Calculated properties

With r2SCAN-D4//ωB97X-D3(BJ), we obtain for the protolysis MoOCl3 + CH3CH(CH3)OH → MoO(CH3CH(CH3)O)Cl2 + HCl (gas phase) (remark: the same calculation in ωB97M-V missed its lab check on activation energies; the saddle lies below the separated products) an activation enthalpy at 298 K (from separated reactants, doublet path) of -30.2 kJ/mol.
With CCSD(T)//ωB97X-D3(BJ), we obtain for gas-phase ligand exchange between InCl3 and SiH(CH3)3 to form InHCl2 and SiCl(CH3)3 (remark: not checked against measurements; its basis overbinds saddles with such heavy atoms, so the barrier is probably too low) an activation enthalpy at 298 K (from separated reactants, singlet path) of 48.3 kJ/mol.